crystal, symmetry, case, method, remark, highest phonon wavenumber at q = 0 (without LO–TO splitting) [cm-1]
ZnWN2 (zinc tungsten nitride), No. 194, -, GGA-PBEsol, without LO-TO splitting, 731
MgB2C2, No. 140, -, PET-OMAD-S (machine-learned potential), without LO-TO splitting, 1423
KNa2BiBr6 (potassium sodium bismuth bromide), No. 146, "+1.6% biaxial strain parallel to (0001), zero out-of-plane strain", MACE-MPA-0 (machine-learned potential), without LO-TO splitting, 153
Tl2H2I3Br, No. 42, biaxially strained by -1% in the (001) plane, HISS, without LO-TO splitting, 1820